Calculated properties

crystal; space group; theory; calculated band gap [eV]
BaPtGa; P63/mmc; LDA (VWN); 0.00